{"formula": "Mn2Sn3O8", "sg": "C2/m", "case": "P substituting for O (next to 3 Sn), 1 in 16", "xc": "DFT-r2SCAN", "length of lattice vector a [Å]": 10.17, "unit-cell edge length b [Å]": 6.222, "unit-cell edge length c [Å]": 5.473, "average distance from the impurity site to the 3 nearest atoms [Å]": 2.466, "ΔV/V (per-atom volumes) [%]": 1.437}
{"formula": "rhombohedral CsPtF6", "sg": "R-3m", "xc": "PET-MAD-S 1.6 (machine-learned potential)", "lowest Γ-point phonon frequency excluding acoustic modes (imaginary reported as negative) [cm⁻¹]": -34.45}
{"formula": "LaAlGe2", "sg": "Cmcm", "case": "(001) surface, 7.1 Å film", "xc": "DFT-r2SCAN", "vacuum work function [eV]": 3.54}
{"formula": "hexagonal NaGaSi", "sg": "P63/mmc", "xc": "DFT-PBEsol", "remark": "without LO-TO splitting", "highest-frequency Γ mode without LO–TO splitting [cm⁻¹]": 392}
{"formula": "Mg3ZnO4", "sg": "Pm", "xc": "SevenNet-0 (machine-learned potential)", "alloy formation enthalpy from the R3m parent compounds ZnO and MgO [meV/atom]": -10.74}
{"formula": "RbVO3", "sg": "Pbcm", "case": "(010) surface, 11.3 Å film", "xc": "DFT-PBEsol", "surface energy per unit area [J/m²]": 0.22}
{"formula": "orthorhombic PdCu5Zn6", "sg": "Cmmm", "case": "(0 1 0) surface, film 11.4 angstroms in thickness", "xc": "SG4", "D(E) averaged from about 0.2 eV below to about 0.2 eV above EF [states/eV per atom]": 0.371}
{"formula": "monoclinic CuAgCl8", "sg": "C2", "xc": "rev-vdW-DF2", "remark": "doubtful: two programs disagree under rev-vdW-DF2", "volume per atom [Å^3/atom]": 27.1}
{"formula": "Ga7AlTe4Se4", "sg": "P3m1", "case": "Ge substituting for Ga (site 5 of 7), 1 in 21", "xc": "r2SCAN+D3(BJ)", "remark": "doubtful", "net spin magnetisation per cell [μ_B]": 0.500, "largest local magnetic moment (spin contribution) [μ_B]": 0.066}
{"formula": "V5Mn6Ga", "sg": "C2/m", "case": "Ta substituting for V (site 2 of 3), 1 in 10", "xc": "r2SCAN+rVV10", "remark": "doubtful", "D(E) averaged from about 0.4 eV below to about 0.4 eV above EF [states/eV per atom]": 0.561, "degree of spin polarisation around EF [%]": 4.71, "net spin magnetisation per cell [μ_B]": 9.58, "largest local magnetic moment (spin contribution) [μ_B]": 2.881}
{"formula": "rhombohedral ZnMoF6", "sg": "R-3", "case": "(11-20) surface, film 13.0 angstroms in thickness", "xc": "DFT-r2SCAN", "conduction band minimum below the vacuum level [eV]": 6.14}
{"formula": "LiAgHgSnS3Te", "sg": "P1", "xc": "SOGGA11-X", "remark": "doubtful", "calculated Eg [eV]": 3.00}